Computed values

compound  case  theory  remark  result
amorphous InGaZnO4 of low density (4.75 g/cm³)  metal atom (of those within 4 Å) whose 1s level changes most at an O vacancy (charge +2)  LAK on r²SCAN geometries  such values missed their lab check; a learned potential made the glass; some sites include a lasting rearrangement of the glass  mean absolute ⁶⁷Zn NQCC (C_Q) across 14 sites where that atom is Zn 45.8 MHz; ⁶⁷Zn C_Q magnitude (min of 14 Zn sites) 15.0 MHz; maximum magnitude of the ⁶⁷Zn quadrupolar coupling constant C_Q over 14 sites where that atom is Zn 58.1 MHz; spread (1 s.d.) in the absolute value of the nuclear quadrupole coupling constant C_Q of ⁶⁷Zn among 14 sites where the atom is zinc 13.5 MHz; mean absolute value of C_Q(Zn-67) over the 10 sites bonded to 3 O 52.9 MHz; mean absolute value of C_Q(Zn-67) over the 4 sites bonded to 4 O 28.3 MHz
In-Zn-O in the amorphous phase (In:Zn at. ratio 1:1)  metal with a share of the trapped electrons at interstitial H (charge -1; with two electrons trapped on metals)  DFT (r2SCAN)  such values missed their lab check; a learned potential made the glass; most sites may ionize in a larger cell; most sites include a lasting rearrangement of the glass; most sites are probably less stable than at charge +1  mean absolute ⁶⁷Zn NQCC (C_Q) across 13 sites where that atom is Zn 16.5 MHz; ⁶⁷Zn C_Q magnitude (min of 13 Zn sites) 8.4 MHz; maximum magnitude of the ⁶⁷Zn quadrupolar coupling constant C_Q over 13 sites where that atom is Zn 28.8 MHz; spread (1 s.d.) in the absolute value of the nuclear quadrupole coupling constant C_Q of ⁶⁷Zn among 13 sites where the atom is zinc 6.2 MHz
a-InGaZnO (In:Ga:Zn = 1:1:4)  metal atom (of those within 4 Å) whose 1s level changes most at interstitial H (charge +1)  HSE06 on r²SCAN geometries  such values missed their lab check; a learned potential made the glass; some sites include a lasting rearrangement of the glass  mean absolute ⁶⁷Zn NQCC (C_Q) across 14 sites where that atom is Zn 25.0 MHz; ⁶⁷Zn C_Q magnitude (min of 14 Zn sites) 7.3 MHz; maximum magnitude of the ⁶⁷Zn quadrupolar coupling constant C_Q over 14 sites where that atom is Zn 57.3 MHz; spread (1 s.d.) in the absolute value of the nuclear quadrupole coupling constant C_Q of ⁶⁷Zn among 14 sites where the atom is zinc 14.2 MHz; mean absolute ⁷¹Ga quadrupolar coupling constant C_Q over 4 sites where that atom is Ga 15.4 MHz; lowest absolute value of e²qQ/h (C_Q) for ⁷¹Ga among 4 such sites occupied by gallium 8.0 MHz
In-Zn-O in the amorphous phase (In:Zn at. ratio 1:3)  metal with a share of the trapped electrons at an O vacancy holding one H (charge -1; with two electrons trapped on metals)  HSE06 on r²SCAN geometries  such values missed their lab check; a learned potential made the glass; most sites may ionize in a larger cell; some sites aren't minima in HSE06; some sites include a lasting rearrangement of the glass; most sites are probably less stable than at charge +1  mean absolute ⁶⁷Zn NQCC (C_Q) across 25 sites where that atom is Zn 27.9 MHz; ⁶⁷Zn C_Q magnitude (min of 25 Zn sites) 12.1 MHz; maximum magnitude of the ⁶⁷Zn quadrupolar coupling constant C_Q over 25 sites where that atom is Zn 45.7 MHz; spread (1 s.d.) in the absolute value of the nuclear quadrupole coupling constant C_Q of ⁶⁷Zn among 25 sites where the atom is zinc 10.6 MHz; mean absolute value of C_Q(Zn-67) over the 7 sites bonded to 2 O 41.5 MHz; mean magnitude of the nuclear quadrupole coupling constant C_Q of ⁶⁷Zn over the 3 sites bonded to 2 O and 1 H 23.9 MHz
In-Zn-O in the amorphous phase (In:Zn at. ratio 1:5)  metal with a share of the trapped electrons at an O vacancy holding one H (charge -1; with two electrons trapped on metals)  DFT (r2SCAN)  such values missed their lab check; a learned potential made the glass; most sites may ionize in a larger cell; some sites include a lasting rearrangement of the glass; most sites are probably less stable than at charge +1  mean absolute value of C_Q(Zn-67) over the 13 sites bonded to 3 O 17.5 MHz
amorphous In-Ga-Zn oxide (In:Ga:Zn = 1:3:2)  metal with a share of the trapped electrons at an O vacancy (charge 0)  DFT (r2SCAN)  such values missed their lab check; a learned potential made the glass; some sites include a lasting rearrangement of the glass  mean absolute ⁶⁷Zn NQCC (C_Q) across 7 sites where that atom is Zn 21.5 MHz; ⁶⁷Zn C_Q magnitude (min of 7 Zn sites) 12.8 MHz; maximum magnitude of the ⁶⁷Zn quadrupolar coupling constant C_Q over 7 sites where that atom is Zn 36.5 MHz; spread (1 s.d.) in the absolute value of the nuclear quadrupole coupling constant C_Q of ⁶⁷Zn among 7 sites where the atom is zinc 7.9 MHz; mean absolute ⁷¹Ga quadrupolar coupling constant C_Q over 35 sites where that atom is Ga 18.6 MHz; lowest absolute value of e²qQ/h (C_Q) for ⁷¹Ga among 35 such sites occupied by gallium 5.4 MHz
a-InGaZnO (In:Ga:Zn = 4:2:3)  nearest metal to an H on metal at interstitial H (charge -1)  HSE06 on r²SCAN geometries  such values missed their lab check; a learned potential made the glass; some sites include a lasting rearrangement of the glass; most sites probably have a lower form  mean absolute ⁶⁷Zn NQCC (C_Q) across 8 sites where that atom is Zn 21.2 MHz; ⁶⁷Zn C_Q magnitude (min of 8 Zn sites) 9.7 MHz; maximum magnitude of the ⁶⁷Zn quadrupolar coupling constant C_Q over 8 sites where that atom is Zn 34.3 MHz; spread (1 s.d.) in the absolute value of the nuclear quadrupole coupling constant C_Q of ⁶⁷Zn among 8 sites where the atom is zinc 7.2 MHz; mean magnitude of the nuclear quadrupole coupling constant C_Q of ⁶⁷Zn over the 5 sites bonded to 3 O and 1 H 23.7 MHz
a-InGaZnO (In:Ga:Zn = 10:1:1)  metal atom (of those within 4 Å) whose 1s level changes most at an O vacancy (charge +2)  HSE06 on r²SCAN geometries  such values missed their lab check; a learned potential made the glass; some sites aren't minima in HSE06; some sites include a lasting rearrangement of the glass  mean absolute ⁶⁷Zn NQCC (C_Q) across 5 sites where that atom is Zn 31.2 MHz; ⁶⁷Zn C_Q magnitude (min of 5 Zn sites) 22.2 MHz; maximum magnitude of the ⁶⁷Zn quadrupolar coupling constant C_Q over 5 sites where that atom is Zn 50.9 MHz; spread (1 s.d.) in the absolute value of the nuclear quadrupole coupling constant C_Q of ⁶⁷Zn among 5 sites where the atom is zinc 11.9 MHz